Relaxed structures from a DFT study of one He atom on free-standing monolayer h-BN with a 16-atom hole (four rings, fused as in pyrene) whose 10 rim atoms each carry one H; the relaxed defect's two sides differ

They can include metastable forms, forms that only their symmetry keeps from distorting, and reference structures, such as a clean host or a free molecule. Many lattices were held, and may come from another functional. Learned potentials proposed many of the starting structures, and made any amorphous part.

A sheet (56 B, 10 H, 1 He and 56 N atoms), relaxed in r2SCAN+rVV10:
123
Lattice="19.9864 0 0 -9.9932 17.3087 0 0 0 14" pbc="T T F"
H 16.625 1.94 6.726
H 16.451 0.11 6.791
B 14.372 0.353 6.832
N 14.37 1.805 6.816
B 15.59 2.538 6.781
H 0.634 3.002 6.839
H 18.123 3.007 6.784
N -1.862 4.014 6.806
N 15.614 3.962 6.811
B -0.616 4.698 6.843
B 16.874 4.686 6.822
N 5.586 16.914 6.816
B 9.377 0.356 6.948
B 11.873 0.355 6.898
N 9.379 1.8 6.949
N 11.872 1.799 6.894
B 10.626 2.52 6.925
B 13.117 2.523 6.86
N 3.136 3.949 6.937
N 0.629 4.009 6.853
N 10.626 3.963 6.932
N 13.121 3.964 6.872
B 1.879 4.68 6.904
B 11.872 4.684 6.911
B 14.367 4.688 6.854
N -3.117 6.13 6.859
N -0.616 6.142 6.877
N 1.885 6.126 6.92
N 11.874 6.125 6.928
N 14.371 6.127 6.882
B 3.13 6.846 6.946
B 13.123 6.846 6.917
B 15.622 6.849 6.885
B -1.866 6.853 6.882
B 0.634 6.851 6.909
N -4.365 8.291 6.917
N -1.867 8.294 6.915
N 0.634 8.293 6.932
N 13.124 8.287 6.94
B -3.115 9.012 6.929
B -0.616 9.013 6.933
B 1.882 9.012 6.948
B 14.373 9.01 6.941
N 3.128 12.613 6.942
N 5.63 12.613 6.934
B 1.88 13.336 6.942
B 4.377 13.334 6.923
B 6.88 13.341 6.919
N 1.877 14.778 6.927
N 4.367 14.771 6.892
N 6.836 14.759 6.869
H 7.711 15.259 6.854
B 0.631 15.5 6.938
B 3.126 15.498 6.897
B 5.617 15.493 6.857
N 0.631 16.944 6.929
N 3.126 16.943 6.874
B 4.394 0.373 6.981
B 6.881 0.359 6.975
N 4.394 1.805 6.971
N 6.885 1.802 6.973
H 2.144 1.882 6.951
B 3.154 2.522 6.952
B 5.646 2.529 6.972
B 8.134 2.522 6.964
N 5.635 3.966 6.97
N 8.13 3.964 6.968
B 4.383 4.683 6.956
B 6.884 4.687 6.973
B 9.378 4.684 6.957
N 4.382 6.124 6.959
N 6.88 6.127 6.975
N 9.377 6.125 6.966
B 5.629 6.847 6.97
B 8.128 6.846 6.974
B 10.626 6.845 6.955
N 3.132 8.289 6.955
N 5.63 8.289 6.972
N 8.127 8.287 6.977
N 10.625 8.286 6.967
B 4.38 9.01 6.964
B 6.878 9.01 6.973
B 9.376 9.003 6.975
B 11.876 9.003 6.962
N 9.376 10.445 6.976
N 11.875 10.445 6.976
N -5.615 10.452 6.965
N -3.116 10.453 6.956
N -0.617 10.454 6.953
N 1.881 10.453 6.956
N 4.381 10.452 6.96
N 6.88 10.452 6.966
B -4.364 11.173 6.969
B -1.866 11.175 6.96
B 0.632 11.174 6.956
B 3.13 11.173 6.954
B 5.629 11.174 6.955
B 8.129 11.171 6.965
B 10.626 11.154 6.979
B 13.122 11.17 6.978
N -6.875 12.616 6.992
N -4.364 12.612 6.984
N -1.866 12.617 6.97
N 0.631 12.616 6.958
N 8.141 12.618 6.951
N 10.627 12.601 6.984
B -5.612 13.337 6.995
B -3.116 13.338 6.979
B -0.618 13.337 6.963
B 9.386 13.316 6.969
B 11.867 13.317 6.995
H -8.167 14.511 7.004
H 9.435 14.511 6.972
N -5.567 14.753 7.004
N -3.111 14.782 6.982
N -0.618 14.78 6.959
H -6.439 15.257 7.009
B -4.363 15.5 6.991
B -1.865 15.501 6.969
N -1.866 16.946 6.966
N -4.37 16.954 6.984
H -6.658 17.126 6.985
He 19.081 0.513 7.274

A sheet (56 B, 10 H, 1 He and 56 N atoms), relaxed in r2SCAN+rVV10:
123
Lattice="19.9864 0 0 -9.9932 17.3087 0 0 0 14" pbc="T T F"
He 19.124 0.446 6.515
H 16.625 1.94 7.202
B 15.591 2.538 7.249
H 18.123 3.007 7.215
N -1.862 4.014 7.237
H 16.451 0.111 7.294
B 14.372 0.353 7.312
N 14.37 1.806 7.288
B 13.117 2.523 7.324
H 0.634 3.002 7.271
N 0.63 4.01 7.283
N 13.121 3.964 7.329
N 15.615 3.962 7.265
B -0.615 4.699 7.272
B 1.879 4.681 7.34
B 14.367 4.688 7.308
B 16.874 4.687 7.263
N -3.117 6.131 7.299
N -0.616 6.142 7.306
N 14.371 6.128 7.332
B 15.623 6.849 7.33
B -1.866 6.854 7.316
B 0.634 6.852 7.34
N -1.867 8.295 7.348
N 3.126 16.944 7.346
N 5.587 16.915 7.312
B 4.393 0.373 7.449
B 6.88 0.36 7.442
B 9.377 0.357 7.411
B 11.873 0.355 7.364
N 4.393 1.806 7.435
N 6.885 1.802 7.438
N 9.378 1.8 7.41
N 11.872 1.8 7.356
H 2.144 1.883 7.406
B 3.154 2.522 7.407
B 5.646 2.53 7.435
B 8.134 2.523 7.426
B 10.626 2.521 7.385
N 3.136 3.95 7.383
N 5.635 3.966 7.428
N 8.13 3.964 7.428
N 10.626 3.963 7.389
B 4.383 4.684 7.407
B 6.883 4.688 7.431
B 9.378 4.684 7.414
B 11.873 4.685 7.366
N 1.885 6.127 7.355
N 4.382 6.124 7.407
N 6.88 6.127 7.432
N 9.377 6.126 7.422
N 11.874 6.126 7.381
B 3.13 6.847 7.388
B 5.63 6.847 7.424
B 8.128 6.847 7.432
B 10.626 6.845 7.41
B 13.124 6.846 7.369
N -4.365 8.291 7.362
N 0.634 8.294 7.362
N 3.132 8.289 7.398
N 5.63 8.289 7.428
N 8.127 8.287 7.437
N 10.626 8.286 7.424
N 13.124 8.287 7.393
B -3.115 9.013 7.368
B -0.616 9.013 7.365
B 1.882 9.012 7.387
B 4.38 9.011 7.416
B 6.878 9.01 7.435
B 9.376 9.004 7.437
B 11.876 9.003 7.419
B 14.373 9.01 7.391
N 9.376 10.446 7.444
N 11.875 10.445 7.438
N -5.615 10.452 7.418
N -3.116 10.454 7.395
N -0.617 10.455 7.387
N 1.881 10.453 7.398
N 4.381 10.452 7.419
N 6.88 10.452 7.435
B -4.364 11.174 7.417
B -1.866 11.176 7.4
B 0.632 11.175 7.397
B 3.13 11.173 7.408
B 5.629 11.175 7.424
B 8.129 11.171 7.44
B 10.626 11.154 7.449
B 13.122 11.17 7.439
N -4.364 12.612 7.437
N -1.867 12.617 7.418
N 0.631 12.616 7.405
N 3.128 12.613 7.402
N 5.63 12.614 7.412
N 8.141 12.618 7.436
B -3.116 13.338 7.433
B -0.618 13.338 7.413
B 1.88 13.337 7.399
B 4.377 13.334 7.395
B 6.88 13.342 7.408
N -3.111 14.782 7.442
N -0.618 14.781 7.417
N 1.877 14.779 7.39
N 4.367 14.772 7.37
N 6.836 14.76 7.372
H 7.711 15.26 7.366
B -1.865 15.502 7.43
B 0.63 15.501 7.4
B 3.126 15.499 7.368
B 5.617 15.494 7.35
N -1.866 16.946 7.431
N 0.631 16.944 7.392
N -6.874 12.617 7.459
N 10.627 12.601 7.463
B -5.612 13.337 7.457
B 9.386 13.316 7.456
B 11.867 13.317 7.471
H -8.167 14.511 7.485
H 9.436 14.511 7.466
N -5.567 14.754 7.471
H -6.439 15.257 7.482
B -4.363 15.501 7.457
N -4.371 16.954 7.454
H -6.658 17.126 7.455
